Computed values

When N_O–N_O in B1 magnesium oxide (charge +1, spin 1/2, about D2h symmetry, nucleus: N with 1 N at 1.47 Å and 4 Mg at 1.97 to 2.25 Å, part of the defect and with the most spin, mean of 2 alike) is calculated with HSE06 hybrid DFT (remark: this charge is never the stable one), the isotropic hyperfine parameter A_iso of ¹⁴N is 13.2 MHz, the dipolar hyperfine coupling T of ¹⁴N (A∥ = A_iso + 2T) is 22.3 MHz, the quadrupolar coupling constant C_Q for nitrogen-14 is -5.65 MHz, the asymmetry of the EFG tensor is 0.72, the site spin magnetisation (Voronoi-cell integration) is 0.425 electrons and the s contribution to the site's PAW-sphere spin magnetisation is 0.010 electrons. We ran HSE06 hybrid DFT on Mg_B–H_i in h-boron nitride in P6_3/mmc (at the measured lattice, charge -1, spin 1/2, about Cs symmetry, nucleus: N with 3 B at 1.45 to 1.51 Å and 1 Mg at 2.25 Å, 1.51 Å from the atom with the most spin) (remark: this charge is never the stable one) and found that its isotropic hyperfine parameter A_iso of ¹⁴N is 19.4 MHz, its dipolar hyperfine coupling T of ¹⁴N (A∥ = A_iso + 2T) is 2.04 MHz, its site spin magnetisation (Voronoi-cell integration) is 0.047 electrons, its s contribution to the site's PAW-sphere spin magnetisation is 0.006 electrons and its atomic p spin population ρ_p (PAW sphere) is 0.017 electrons.